r2SCAN+rVV10 run on OH-terminated amorphous SiO2 (4.1 OH nm⁻²), MoO2Cl2 adsorbed on a full inhibitor layer of phenol (bound by phenol + OH* → C6H5O* + H2O; 4.1 per nm²), less one molecule per cell,, 1.45 nm² supercell (remark: not checked against measurements; one patch of a glass that a learned potential made; the slab has a lower form) finished: molecular adsorption energy (negative if bound) = -0.58 eV
rev-vdW-DF2//r2SCAN+rVV10 run on bare TiN(100) surface, bis(ethylcyclopentadienyl)ruthenium adsorbed on a full inhibitor layer of ethanethiol (bound by EtSH → C2H5S* + ½ H2; 5.0 per nm²), less one molecule per cell,, 1.78 nm² supercell (remark: not checked against measurements) finished: molecular adsorption energy (negative if bound) = -0.85 eV
r2SCAN+rVV10 run on pristine Ru(0001), dicobalt hexacarbonyl tert-butylacetylene adsorbed on a full inhibitor layer of (dimethylamino)trimethylsilane (bound by SiMe3(NMe2) → SiC5H14N* + ½ H2; 1.9 per nm²), 1.57 nm² supercell (remark: not checked against measurements; it binds more strongly between the inhibitors) finished: molecular adsorption energy (negative if bound) = -0.67 eV
optB88-vdW//r2SCAN+rVV10 run on 0.50 ML O/Mo(110) in the (2×1) phase (3-fold hollow sites), tetrakis(dimethylamido)hafnium adsorbed on a full inhibitor layer of (dimethylamino)trimethylsilane (bound by SiMe3(NMe2) → SiC3H9* + C2H6N*; 1.1 per nm²), 1.82 nm² supercell (remark: not checked against measurements; it binds more strongly between the inhibitors) finished: molecular adsorption energy (negative if bound) = -1.05 eV
r2SCAN+rVV10 run on Ge(100)-(2×1) with H-Ge-Ge-H surface dimers (one H per dimer atom), aniline adsorbed, 1.28 nm² supercell (remark: not checked against measurements) finished: molecular adsorption energy (negative if bound) = -0.39 eV
optB88-vdW//r2SCAN+rVV10 run on bare W(110), tetrakis(dimethylamido)hafnium adsorbed on a full inhibitor layer of benzoic acid (bound by PhCOOH → C7H5O2* + ½ H2; 2.0 per nm²), 1.48 nm² cell (remark: not checked against measurements) finished: molecular adsorption energy (negative if bound) = -1.06 eV
RPBE//r2SCAN+rVV10 run on pristine Cu(111), H2 adsorbed on a full inhibitor layer of isopropanol (bound by iPrOH → C3H7O* + ½ H2; 3.4 per nm²), 1.48 nm² supercell (remark: r2SCAN+rVV10 missed its lab check on layers' densities and losses) finished: molecular adsorption energy (negative if bound) = 0.14 eV
optB88-vdW//r2SCAN+rVV10 run on amorphous HfO2 with 6.7 OH per nm², tetrakis(dimethylamido)hafnium adsorbed on a full inhibitor layer of imidazole (bound by imidazole + OH* → C3H3N2* + H2O; 3.3 per nm²), 1.19 nm² cell (remark: not checked against measurements; one patch of a glass that a learned potential made) finished: molecular adsorption energy (negative if bound) = -1.63 eV
optB88-vdW//r2SCAN+rVV10 run on bare cubic TaN(100), distorted, MoO2Cl2 adsorbed on a full inhibitor layer of (dimethylamino)trimethylsilane (bound by SiMe3(NMe2) → SiC5H14N* + ½ H2; 1.9 per nm²), less one molecule per cell,, 1.54 nm² cell (remark: not checked against measurements; a better pose may have been missed; its electronic state is in doubt; the ideal slab's distortion is peculiar to this cell) finished: molecular adsorption energy (negative if bound) = -5.05 eV
optB88-vdW//r2SCAN+rVV10 run on model Ru native oxide: disordered RuO2 overlayer on Ru(0001), 3.8 OH per nm², MoCl5 adsorbed on a full inhibitor layer of butanethiol (bound by BuSH + OH* → C4H9S* + H2O; 3.8 per nm²), 1.57 nm² supercell (remark: not checked against measurements; its electronic state is in doubt; one patch of a glass that a learned potential made; the adsorbed precursor is ionized, so this holds only at about one per cell) finished: molecular adsorption energy (negative if bound) = -1.38 eV
r2SCAN+rVV10 run on amorphous Ta2O5 with 4.7 OH per nm², carrying the product of O-H* + Mo(PhEt)2 → O-Mo(PhEt)(PhEt·H)*, H2 adsorbed, 1.27 nm² cell (remark: not checked against measurements; includes a rearrangement of the surface; one patch of a glass that a learned potential made; the precursor's own reaction is doubtful; the slab has a lower form) finished: molecular adsorption energy (negative if bound) = -0.20 eV
rev-vdW-DF2//r2SCAN+rVV10 run on CoSi2(111) (bare, Si-Co-Si termination), MoCl5 adsorbed on a full inhibitor layer of (dimethylamino)trimethylsilane (bound by SiMe3(NMe2) → SiC5H14N* + H*; 2.7 per nm²), 1.10 nm² supercell (remark: not checked against measurements; the adsorbed precursor is ionized, so this holds only at about one per cell) finished: molecular adsorption energy (negative if bound) = -1.03 eV
optB88-vdW//r2SCAN+rVV10 run on AlN(0001), with NH2 on three in four of the top Al atoms and NH3 on the rest, carrying the product of N-H* + Ru(EtCp)(dmpd) → N-Ru(EtCp)* + Hdmpd, H2 adsorbed, 1.00 nm² supercell (remark: not checked against measurements; the polar slab has an unscreened field; the precursor's own reaction is doubtful) finished: molecular adsorption energy (negative if bound) = -0.17 eV
HSE06-D3(BJ)//r2SCAN+rVV10 run on Si(100)-(2×1) with Cl-Si-Si-Cl surface dimers (one Cl per dimer atom), MoOCl4 adsorbed, 1.18 nm² supercell (remark: not checked against measurements) finished: molecular adsorption energy (negative if bound) = -0.56 eV
r2SCAN+rVV10 run on pristine Rh(111), bis(ethylcyclopentadienyl)ruthenium adsorbed on a full inhibitor layer of butanethiol (bound by BuSH → C4H9S* + ½ H2; 7.0 per nm²), less one molecule per cell,, 0.99 nm² supercell (remark: not checked against measurements; r2SCAN+rVV10's magnetism here may be an artefact; the reference layer relaxed to a lower form) finished: molecular adsorption energy (negative if bound) = -0.72 eV
optB88-vdW//r2SCAN+rVV10 run on OH-terminated amorphous Al2O3 (7.2 OH nm⁻²), Mo(CO)6 adsorbed on a full inhibitor layer of butyltrihydroxysilane (bound by Si(nBu)(OH)3 + OH* → SiC4H11O3* + H2O; 3.6 per nm²), 1.11 nm² supercell (remark: not checked against measurements; one patch of a glass that a learned potential made; the reference layer relaxed to a lower form; the slab has a lower form) finished: molecular adsorption energy (negative if bound) = -0.71 eV
r2SCAN+rVV10 run on amorphous Si3N4 with 4.3 NH2 and 4.3 NH per nm², carrying the product of Ru(PhEt)(Et-chd) → Ru(PhEt)* + Et-chd, H2 adsorbed, 1.16 nm² cell (remark: not checked against measurements; includes a rearrangement of the surface; one patch of a glass that a learned potential made; the precursor's own reaction is doubtful; the reference surface relaxed to a lower form; the slab has a lower form) finished: molecular adsorption energy (negative if bound) = -0.21 eV
HSE06-D3(BJ)//r2SCAN+rVV10 run on a-WO3 surface (4.1 OH nm⁻²) representing the native oxide of tungsten, H2 adsorbed on a full inhibitor layer of 3-hexyne (bound by hexyne + H* → C6H11*; 2.7 per nm²), 1.46 nm² supercell (remark: r2SCAN+rVV10 missed its lab check on layers' densities and losses; one patch of a glass that a learned potential made) finished: molecular adsorption energy (negative if bound) = -0.04 eV
optB88-vdW//r2SCAN+rVV10 run on 4H-SiC(0001), with one OH on each top Si atom, tricarbonyl(2,3-dimethylbutadiene)ruthenium adsorbed, 0.98 nm² cell (remark: not checked against measurements; on the hexagonally stacked one of this polytype's two terraces) finished: molecular adsorption energy (negative if bound) = -0.75 eV
HSE06-D3(BJ)//r2SCAN+rVV10 run on Si0.5Ge0.5(100)-(2×1) slab with one H adsorbed on each atom of the surface dimers, GeCl4 adsorbed, 1.22 nm² supercell (remark: not checked against measurements; one random arrangement of the alloy) finished: molecular adsorption energy (negative if bound) = -0.52 eV
HSE06-D3(BJ)//r2SCAN+rVV10 run on amorphous TiO2 at an OH density of 4.1 nm⁻², with the O-Ru(C5H5)* product of RuCp2 + O-H* → O-Ru(C5H5)* + CpH, H2 adsorbed, 1.46 nm² supercell (remark: not checked against measurements; includes a rearrangement of the surface; one patch of a glass that a learned potential made) finished: molecular adsorption energy (negative if bound) = -0.39 eV